First-principles data

When interstitial Ir in 4H-SiC (P63mc) (in its lowest form at each charge) is calculated with DD-r²SCAN (remark: not checked against measurements), the algebraically smallest eigenvalue of P_ij, the elastic dipole tensor, in the 0 charge state (positive if the crystal expands) is 25.6 eV, the P_2 (q = 0), elastic dipole tensor eigenvalue with P_1 ≤ P_2 ≤ P_3 (positive for expansion) is 29.2 eV and the elastic dipole tensor, max. principal value (q = 0, > 0 for expansion) is 38.6 eV.
When the reaction Ni(N2H4)* + 2 Cl* → Ni vacancy + NiCl2(N2H4)(g) at a top Ni atom (originally bonded to 5 Cl) on NiCl2(10-14) (1.44 nm² cell) is calculated with rev-vdW-DF2//r²SCAN+rVV10 (remark: not checked against measurements), the desorption energy of the volatile etch product is 2.89 eV.